| Crystal | Space group | Case | Method | Remark | Result |
|---|---|---|---|---|---|
| O | Cmme, orthorhombic | - | DD-r2SCANH | - | calculated energy band gap 2.63 eV |
| Zr2Ta3Ir | R-3m | - | r2SCAN | - | mass density 13.12 g/cm3; mean nearest-neighbor separation 2.850 Å; unit-cell parameter a 5.556 Å; unit-cell parameter c 13.03 Å; average of the 12 shortest interatomic distances from the Ta site 2.975 Å |
| Cd3ZnS3Te | Pm, monoclinic | -1% biaxial strain in the (010) plane | PBEsol | - | ΔE vs. the undeformed cell 1.333 meV per atom; average in-plane stress (σxx + σyy)/2 (tensile > 0) -0.834 GPa |
| Cs2RuBrCl5 | I4mm | - | PBEsol | - | calculated energy band gap 0.00 eV |
| intermetallic MoRuAl | I4mm, tetragonal | - | r2SCAN | - | formation energy -0.41 eV atom⁻¹ |
| intermetallic CrMn2Ni | Fm-3m, cubic | +1.2% biaxial strain in the (001) plane | MEAM (force field) | without LO-TO splitting | highest optical phonon frequency at Γ 270 cm⁻¹ |
| potassium thallium indium bromide (K2Tl3InBr6) | C2, monoclinic | - | HSE06 | - | calculated smallest direct gap 3.372 eV |
| zirconium molybdenum selenide (ZrMoSe4) | P-6m2, hexagonal | - | rVV10 | - | bulk modulus 42 GPa |
| SbNO | I212121 | - | vdW-DF2 | - | volume 21.2 Å³/atom |
| Y6As2PSb3 | C2/m | - | PBEsol | - | volume 25.7 Å³/atom |
| Zr2CO | Pmma, orthorhombic | - | SevenNet-0 (machine-learned potential) | - | volume 12.8 Å³/atom |
| intermetallic ZrAuAl2 | P4/mmm, tetragonal | - | MS-PBEl | - | volume 17.4 Å³/atom |